Simulation summary

La12InSn3 [P4/mmm], As substituting for Sn (site 1 of 2), 1 in 6
functional: DFT (PBEsol)
density of states N(E) averaged over approximately EF ± 0.4 eV: 1.171 states/eV per atom